Computed values

Crystal  Symmetry  Functional  V/N [Å³ per atom]
copper aluminum chloride CuAl2Cl7  C2  r2SCAN+rVV10  24
Sc2CBrCl  P3m1  r2SCAN+rVV10  19
magnesium vanadium oxide MgV3O4  R-3m  r2SCAN+U  10
o-Fe3B  -  DFT (PBE)  10
barium titanium telluride Ba3TiTe5  P63/mcm  DFT (PBE)  34
ErRhGeH  Pnma  r2SCAN meta-GGA  14
Fr4Sb2S5  C2  r2SCAN+rVV10  40
Hf5Sn2Te3Se9  Pm  r2SCAN meta-GGA  30
Hf3Zr2FeSb3  P-62m  r2SCAN+rVV10  20
cesium lead mercury fluoride Cs2PbHgF6  Fm-3m  HSE06 hybrid DFT  21
manganese iron oxide MnFeO3  Cc  HSE06 hybrid DFT  10
nickel manganese fluoride NiMnF4  C2/c  r2SCAN+U  11